DFT results

When a C atom (bonded to 1 F at 1.33 Å and 3 Si at 1.99 to 2.03 Å; bonded to the added F; 0.4 Å into the amorphous SiO2 from the interface at the Si face (0001) of 4H-SiC) at a C dangling bond (backed by three Si, a C adatom over a second-layer C) with added F (charge 0; 1.1 Å into the amorphous SiO2 from the interface at the Si face (0001) of 4H-SiC) in a stack of SiO2 on the basal planes of 4H-SiC is calculated with r2SCAN ΔSCF on HSE06 geometries (remark: atoms' shifts narrowly missed their lab check; one small model of the interface), the core-level C 1s binding-energy shift (relative to the same atom without the defect) is 2.03 eV.

We ran RPBE ΔSCF on r2SCAN+rVV10 geometries on a C atom (in C8H12Pt; bonded to 3 H and Pt) of reacted Pt(MeCp)Me3 (split into C8H12Pt (on Al and Ru), CH3 (on Al and Ru) and H (on Ru)) on pristine RuAl(110) (surface coverage 1.00 nm⁻²) (remark: not checked against measurements; other products may be lower) and found that its core-level C 1s binding-energy shift (relative to C bonded to 3 H and Pt in gaseous Pt(MeCp)Me3, after adding the adsorbate-free surface's work function) is -1.28 eV.

When a C atom (in C11H20O2; bonded to O and 2 C, and to C of the surface) of reacted 2,2,6,6-tetramethyl-3,5-heptanedione (enol) (turned into C12H23O2 (with CH3 from the slab, on Si)) on amorphous SiO2 surface with Si-CH3 species at an areal density of 4.1 nm⁻² (surface coverage 0.34 nm⁻²) is calculated with r2SCAN ΔSCF on r2SCAN+rVV10 geometries (remark: not checked against measurements; one small patch, and a learned potential made the glass; other products may be lower), the core-level C 1s binding-energy shift (relative to C bonded to O and 2 C in gaseous Hthd, 1.25, 1.43 and 1.53 Å from its heavy neighbours) is -0.75 eV, the initial-state part of the C 1s shift (relative to C bonded to O and 2 C in gaseous Hthd, 1.25, 1.43 and 1.53 Å from its heavy neighbours) is -0.12 eV and the final-state (screening) part of the C 1s shift (relative to C bonded to O and 2 C in gaseous Hthd, 1.25, 1.43 and 1.53 Å from its heavy neighbours) is -0.63 eV.

We ran PBEsol ΔSCF on r2SCAN+rVV10 geometries on a C atom (bonded to 3 H and C; C-C 1.53 Å) of intact adsorbed ZnEt2 on bare Mo(110) (coverage 0.89 per nm²) (remark: not checked against measurements; at best metastable, as a reacted form is lower; a charge-transfer final state, so the main line may lie higher) and found that its core-level C 1s binding-energy shift (relative to C bonded to 3 H and C in gaseous ZnEt2, after adding the adsorbate-free surface's work function) is -1.31 eV.

We ran r2SCAN ΔSCF on r2SCAN+rVV10 geometries on a C atom (in C4H10Ga; bonded to 2 H, C and Ga) of reacted GaEt3 (split into C4H10Ga (on Al and O) and C2H5 (on Al)) on bare (0001) surface of α-Al2O3 (surface coverage 0.73 nm⁻²) (remark: not checked against measurements; other products may be lower) and found that its core-level C 1s binding-energy shift (relative to C bonded to 2 H, C and Ga in gaseous GaEt3) is 0.26 eV, its initial-state part of the C 1s shift (relative to C bonded to 2 H, C and Ga in gaseous GaEt3) is 1.22 eV and its final-state (screening) part of the C 1s shift (relative to C bonded to 2 H, C and Ga in gaseous GaEt3) is -0.96 eV.

When a C atom (in C2H7AlN; bonded to 2 H, C and Al) of the adsorbed product of the step N-AlEt2* + NH3 → N-AlEt(NH2)* + C2H6 (earlier: AlEt3 monomer binds at N-H and loses Et as C2H6) on β-Si3N4(0001) (6.0 NH2/nm², 6.0 NH/nm²) (surface coverage 0.67 nm⁻²) is calculated with HSE06 ΔSCF on r2SCAN+rVV10 geometries (remark: not checked against measurements; the product may have lower forms), the core-level C 1s binding-energy shift (relative to C bonded to 2 H, C and Al in gaseous AlEt3) is -1.94 eV.

When a C atom (in C5H2F6O2; bonded to H and 2 C) of reacted hexafluoroacetylacetone (enol) (inserted into a surface Si-Si bond) on OH/H-terminated Si(100)-(2×1) (one of each per dimer, all OH on the same side of the dimer row) (surface coverage 0.85 nm⁻²) is calculated with PBEsol ΔSCF on r2SCAN+rVV10 geometries (remark: not checked against measurements; other products may be lower), the core-level C 1s binding-energy shift (relative to C bonded to H and 2 C in gaseous Hhfac) is -2.43 eV.

When a C atom (bonded to 3 H and C; one of 2 alike) of intact adsorbed AlMe2(OiPr) on O-precovered Ru(0001) (0.25 ML, hcp sites, 2×2) (surface coverage 0.99 nm⁻²) is calculated with RPBE ΔSCF on r2SCAN+rVV10 geometries (remark: not checked against measurements), the core-level C 1s binding-energy shift (relative to C bonded to 3 H and C in gaseous AlMe2(OiPr), after adding the adsorbate-free surface's work function) is -1.02 eV.

When a C atom (bonded to H, N and C) of intact adsorbed pyridine on bare W(110) (coverage 0.88 per nm²) is calculated with r2SCAN ΔSCF on r2SCAN+rVV10 geometries (remark: not checked against measurements), the core-level C 1s binding-energy shift (relative to C bonded to H, N and C in gaseous pyridine, after adding the adsorbate-free surface's work function) is -1.25 eV, the initial-state part of the C 1s shift (relative to C bonded to H, N and C in gaseous pyridine, after adding the adsorbate-free surface's work function) is 1.85 eV and the final-state (screening) part of the C 1s shift (relative to C bonded to H, N and C in gaseous pyridine, after adding the adsorbate-free surface's work function) is -3.10 eV.

We ran PBEsol ΔSCF on r2SCAN+rVV10 geometries on a C atom (in C5H5; bonded to H and 2 C) of the adsorbed product of the step RuCp2 → Ru(C5H5)* + C5H5* on clean Cu(111) (surface coverage 1.14 nm⁻²) (remark: not checked against measurements; the product may have lower forms) and found that its core-level C 1s binding-energy shift (relative to C bonded to H, 2 C and Ru in gaseous RuCp2, after adding the adsorbate-free surface's work function) is -1.01 eV.

We ran HSE06 ΔSCF on r2SCAN geometries on Hf on C's site in C in Fd-3m (charge 0, atom: C with 3 C at 1.47 to 1.54 Å and 1 Hf at 1.89 Å, 1.9 Å from the defect) (remark: such values missed their lab check) and found that its core-level C 1s binding-energy shift (relative to the perfect crystal) is -2.29 eV.

We ran HSE06 ΔSCF on r2SCAN+rVV10 geometries on a C atom (in C2H3O2; bonded to 3 H and C) of reacted acetic acid (split into C2H3O2 (on Zr) and H (on O)) on bare monoclinic-phase ZrO2 (-111) substrate (surface coverage 0.75 nm⁻²) (remark: not checked against measurements; other products may be lower) and found that its core-level C 1s binding-energy shift (relative to C bonded to 3 H and C in gaseous AcOH) is -0.84 eV.

When a C atom (bonded to O and 2 C, and to O of the surface) of intact adsorbed hexafluoroacetylacetone (enol) on bare monoclinic-phase HfO2 (-111) substrate (surface coverage 0.76 nm⁻²) is calculated with PBEsol ΔSCF on r2SCAN+rVV10 geometries (remark: not checked against measurements; at best metastable, as a reacted form is lower), the core-level C 1s binding-energy shift (relative to C bonded to O and 2 C in gaseous Hhfac, 1.31, 1.36 and 1.52 Å from its heavy neighbours) is -0.13 eV.

When a C atom (in C2H2F3O2; bonded to H, 2 O and C) of reacted CF3COOH (turned into C2H2F3O2 (with H from the slab, on Si)) on H/Si0.5Ge0.5(100)-(2×1) with two H per dimer, one on each atom (surface coverage 0.82 nm⁻²) is calculated with r2SCAN ΔSCF on r2SCAN+rVV10 geometries (remark: not checked against measurements; one random arrangement of the alloy; other products may be lower), the core-level C 1s binding-energy shift (relative to C bonded to 2 O and C in gaseous CF3COOH) is -3.18 eV, the initial-state part of the C 1s shift (relative to C bonded to 2 O and C in gaseous CF3COOH) is -0.89 eV and the final-state (screening) part of the C 1s shift (relative to C bonded to 2 O and C in gaseous CF3COOH) is -2.29 eV.

We ran PBEsol ΔSCF on r2SCAN+rVV10 geometries on a C atom (bonded to 3 H and C) of intact adsorbed EtSH on amorphous InGaZnO4 with 6.9 OH groups/nm² (surface coverage 0.86 nm⁻²) (remark: not checked against measurements; one small patch, and a learned potential made the glass; the surface is metastable, as it has a lower form) and found that its core-level C 1s binding-energy shift (relative to C bonded to 3 H and C in gaseous EtSH) is -0.57 eV.

When a C atom (in C2F3O2; bonded to 3 F and C) of reacted CF3COOH (split into C2F3O2 (on Ir) and H (on O)) on p(2×2)-O/Ir(111) (0.25 ML, fcc hollow) (surface coverage 0.98 nm⁻²) is calculated with RPBE ΔSCF on r2SCAN+rVV10 geometries (remark: not checked against measurements; other products may be lower), the core-level C 1s binding-energy shift (relative to C bonded to 3 F and C in gaseous CF3COOH, after adding the adsorbate-free surface's work function) is -1.67 eV.